{"formula": "SiO(SO4)", "sg": "P212121", "xc": "derived from a search for surface states (r²SCAN)", "share of the crystal's semilocal gap that the face keeps [%]": 78}
{"formula": "Al₂Mg₂GeTe₃", "sg": "P2₁", "xc": "derived from a search for surface states (r²SCAN)", "remark": "may differ on a face or cut of like energy", "share of the crystal's semilocal gap that the face keeps [%]": 100}
{"formula": "olivine Mg₂GeO₄", "xc": "derived from a search for surface states (r²SCAN)", "share of the crystal's semilocal gap that the face keeps [%]": 96}
{"formula": "BaSr3Ti4O12", "sg": "I4mm", "xc": "derived from a search for surface states (r²SCAN)", "remark": "may differ on a face or cut of like energy; a learned potential puts a cut that couldn't be used 0.16 J/m² lower", "share of the crystal's semilocal gap that the face keeps [%]": 95}
{"formula": "wurtzite BeTe", "xc": "derived from a search for surface states (r²SCAN+rVV10)", "remark": "may differ on a face or cut of like energy", "share of the crystal's semilocal gap that the face keeps [%]": 92}
{"formula": "Sn₃Sc₄O₁₂", "sg": "P-1", "xc": "derived from a search for surface states (r²SCAN)", "share of the crystal's semilocal gap that the face keeps [%]": 91}
{"formula": "PoO(TeO3)", "sg": "Pca21", "xc": "derived from a search for surface states (r²SCAN+rVV10)", "remark": "may differ on a face or cut of like energy; a learned potential puts a cut that couldn't be used 0.27 J/m² lower", "share of the crystal's semilocal gap that the face keeps [%]": 97}
{"formula": "Be₄CuTe₃SeI", "sg": "P1", "xc": "derived from a search for surface states (r²SCAN)", "share of the crystal's semilocal gap that the face keeps [%]": 82}
{"formula": "BaGa2Te4", "sg": "I422", "xc": "derived from a search for surface states (r²SCAN)", "share of the crystal's semilocal gap that the face keeps [%]": 100}
{"formula": "chalcopyrite AlInAs₂", "xc": "derived from a search for surface states (r²SCAN+rVV10)", "remark": "may differ on a face or cut of like energy", "share of the crystal's semilocal gap that the face keeps [%]": 100}
{"formula": "chalcopyrite CuAlS2", "sg": "I-42d", "xc": "derived from a search for surface states (r²SCAN)", "remark": "may differ on a face or cut of like energy", "share of the crystal's semilocal gap that the face keeps [%]": 96}
{"formula": "half-Heusler IrHfSb", "sg": "F-43m", "xc": "derived from a search for surface states (r²SCAN)", "remark": "may differ on a face or cut of like energy", "share of the crystal's semilocal gap that the face keeps [%]": 12}
{"formula": "Zn₃Mg₇O₁₀", "sg": "Pmmn", "xc": "derived from a search for surface states (r²SCAN)", "remark": "may differ on a face or cut of like energy", "share of the crystal's semilocal gap that the face keeps [%]": 90}
{"formula": "MgCuAgSiTe₃Se", "sg": "Pc", "xc": "derived from a search for surface states (r²SCAN+rVV10)", "share of the crystal's semilocal gap that the face keeps [%]": 95}
{"formula": "Sr₂BO₈H₄P", "sg": "I-4", "xc": "derived from a search for surface states (r²SCAN)", "share of the crystal's semilocal gap that the face keeps [%]": 84}
{"formula": "AuAgRaGeS₄", "sg": "P2₁", "xc": "derived from a search for surface states (r²SCAN)", "share of the crystal's semilocal gap that the face keeps [%]": 100}
{"formula": "Zn₂CdMg₂S₅", "sg": "P2₁", "xc": "derived from a search for surface states (r²SCAN)", "remark": "may differ on a face or cut of like energy", "share of the crystal's semilocal gap that the face keeps [%]": 100}